Computed values

LDA predicts that a (010)-oriented surface of HfZrO4 (space group Pc) (d_slab = 15.0 Å) has a mean distance to the nearest neighbour of 2.049 Å, a distance between the film's outermost nuclei of 14.18 Å and a shortest distance between two atoms of 1.952 Å.

LDA gives a (010)-oriented surface of monoclinic NaOH (d_slab = 6.7 Å) (remark: doubtful: it includes the strain energy of another functional's geometry) a surface energy of 0.48 J/m².

r²SCAN gives a (11-20)-oriented surface of GaAl2AsSb2 (space group P3m1) (d_slab = 8.6 Å) (remark: doubtful: it includes the strain energy of another functional's geometry) a surface energy of 0.61 J/m².

LDA predicts that Fe5Co4Ni (space group P4/mmm) has a density of states within about 0.4 eV of the Fermi level of 1.071 states/eV per atom, a spin polarisation near the Fermi level of -58.97 % and a largest spin moment on one atom of 2.624 μB.

PBEsol predicts that Si substituting for I (site 4 of 4) in triclinic KIO3 (space group P1) (25% Si) has a net spin moment of the cell of 0.901 μB and a largest spin moment on one atom of 0.154 μB.

PBE predicts that a (0001)-oriented surface of hcp Pb (space group P63/mmc) (d_slab = 14.9 Å) has a mean distance to the nearest neighbour of 3.473 Å, a distance between the film's outermost nuclei of 11.65 Å and a shortest distance between two atoms of 3.464 Å.

vdW-DF predicts that Nb substituting for Sn in HfSnSe4 (space group P-3m1) (16.7% Nb) has a calculated gap between filled and empty levels of 0.000 eV.

PBEsol gives InGaAlSbAs2 (space group C2) a density of 5.059 g/cm³, a mean distance to the nearest neighbour of 2.530 Å, a lattice constant a of 5.962 Å, a lattice constant b of 17.86 Å, a lattice constant c of 5.957 Å and a β of the conventional cell of 90.09 °.

PBE gives Si6CGe5 (space group P3m1) a lattice constant a of 3.846 Å and a lattice constant c of 18.88 Å.

revPBE+D3(BJ) gives AgTeSe2 (space group I4/mmm) an elastic Debye temperature of 238.2 K.

SevenNet-l3i5 (machine-learned potential) predicts that the (11-20) surface of Sn2CSi (space group P3m1) (3.9 Å film) has a surface energy of 0.64 J/m².

PET-OMat-S (machine-learned potential) predicts that a (11-20)-oriented surface of AuCu3 (space group R-3m) (d_slab = 5.4 Å) has a surface energy of 1.24 J/m².

PBEsol predicts that Hg4Te3Se (space group P-43m) has a bulk modulus of 44 GPa.

PBE gives a (010)-oriented surface of orthorhombic PtSi (d_slab = 9.0 Å) (remark: doubtful: it includes the strain energy of another functional's geometry) a surface energy of 1.43 J/m².

LDA (VWN) predicts that a Ti dopant on a Ta site (Ti(Ta)) in TaCrAlC (space group P-3m1) (25% Ti-doped) (remark: doubtful: the average over energy may be far from the value at the Fermi level itself, and can even change the other way) has a density of states within about 0.4 eV of the Fermi level of 0.580 states/eV per atom.

PBEsol gives Y6Tl2SiC (space group Fm-3m) a bulk modulus of 66 GPa.

LDA gives a (100)-oriented surface of HInO2 (space group Pmn21) (d_slab = 9.8 Å) an ionization potential of 6.80 eV.

Experiment gives Mo (Im-3m) a vacancy formation energy of 2.9 eV (quenching). r²SCAN gives the neutral vacancy (Va(Mo)) in bcc Mo (relative to the pure elements, supercell of 54 atoms) (remark: doubtful) a formation energy of 3.12 eV.

PBE+D4 predicts that a (101)-oriented surface of Bi2O2Te (space group I4/mmm) (d_slab = 7.6 Å) has an ionization potential of 4.08 eV.

HSE06@PBE gives ZnSe2O5 (space group Pbcn) a calculated widest gap near the Fermi level of 4.288 eV and a calculated gap between filled and empty levels of 4.288 eV.

optB88-vdW predicts that a (0001)-oriented surface of Pt2Si3 (space group P63/mmc) (d_slab = 18.1 Å) has a density of states within about 0.2 eV of the Fermi level of 0.318 states/eV per atom.

r²SCAN predicts that the (001) surface of rutile SnO2 (space group P42/mnm) (6.4 Å film) (remark: doubtful: it includes the strain energy of another functional's geometry) has a surface energy of 2.07 J/m².

PET-OMat-S (machine-learned potential) gives Ni2GaAs (space group Pmn21) a volume of 13.7 Å³ per atom.

PBE gives a Nb dopant on a Zr site (Nb(Zr)) in HfTiZr2O8 (space group Fmm2) (on 1 of 4 sublattice sites) a lattice constant a of 7.157 Å, a lattice constant b of 7.126 Å, a lattice constant c of 10.50 Å, a mean distance from the doped site to its 4 nearest neighbours of 1.969 Å and a change in volume per atom of -0.607 %.

PBE gives a (111)-oriented surface of diamond-cubic Ge (slab thickness 6.7 Å, H-passivated) a calculated band gap of 0.58 eV.

rev-vdW-DF2 predicts that a sheet of MnPtS4 (space group P2/m) (1 layer) has a hole mass (harmonic mean over directions) of 0.632 m_e and a largest spin moment on one atom of 2.906 μB.

PBE predicts that the (11-20) surface of TaNbAsP (space group P3m1) (5.1 Å film) has a mean distance to the nearest neighbour of 2.539 Å, a distance between the film's outermost nuclei of 4.124 Å and a shortest distance between two atoms of 2.489 Å.

PBE predicts that Zr4H7O (space group P-43m) has a density of 5.605 g/cm³, a mean distance to the nearest neighbour of 2.104 Å, a lattice constant a of 4.862 Å, a mean distance from H to its 4 nearest neighbours of 2.105 Å and a mean distance from O to its 4 nearest neighbours of 2.109 Å.

MACE-MPA-0 (machine-learned potential) gives Li2BaMgAs2O8 (space group P-3) a formation energy of -2.20 eV per atom.

r2SCAN+D3(BJ) gives a nanosheet of Sb2SeTe2 (space group R3m) (layer count 1) (remark: doubtful: it includes the strain energy of another functional's geometry) a formation energy of -0.10 eV per atom.

r2SCAN+D3(BJ) gives a nanosheet of Hf2Se3S3 (space group Pm) (N = 3 layers) (remark: doubtful) an ionization potential of 5.95 eV.

HSEsol gives GeSb2S4 (space group R3m) a calculated widest gap near the Fermi level of 0.284 eV and a calculated gap between filled and empty levels of 0.284 eV.